Simulation summary

- 4H-SiC (space group P63mc), point defect Ru_{i}, 4H polytype, charge +1, spin 1/2, about Cs symmetry, nucleus: Si with 4 C at 1.88 Å, 3.76 Å from the atom with the most spin: DD-PBE0 on HSE06 geometries local spin population from Voronoi analysis 0.023 electrons
- baddeleyite-type HfO2, Ca_{Hf}–Ta_{Hf} complex, charge -2, spin 1/2, about C1 symmetry, nucleus: Hf with 7 O at 2.06 to 2.25 Å, 3.43 Å from the atom with the most spin: r²SCAN on HSE06 geometries local spin population from Voronoi analysis 0.015 electrons